DFT results

Formula & Symmetry & Case & Theory & Remark & Work function [eV] \\
\hline
(110)-oriented HfTi2V2N5 surface & I4/mmm & 6.3 Å thin film & r2SCAN & - & 2.89 \\
(110)-oriented PtAgCu2 surface & P4/mmm & 3.9 Å thin film & rev-vdW-DF2 & doubtful & 5.29 \\
(110)-oriented La2AlSi surface & P21/m & 10.0 Å thin film & r2SCAN+SOC & - & 2.68 \\
(001)-oriented Ir2RhAl8 surface & Immm & 5.7 Å thin film & PBEsol & - & 4.71 \\
(110)-oriented Mg5Pd4Sn surface & P4/mmm & 8.8 Å thin film & r2SCAN+D3(BJ)-ATM & - & 4.01 \\
Ta2Nb2CN3 & P-3m1 & (11-20) surface, 7.7 Å film & optB88-vdW & - & 4.42 \\
LaRuNiGa2 & P4/nmm & (100) surface, 6.5 Å film & HSE06 & - & 3.87 \\
(110)-oriented HfAuCuIn surface & F-43m & 9.2 Å thin film & WC & - & 4.56 \\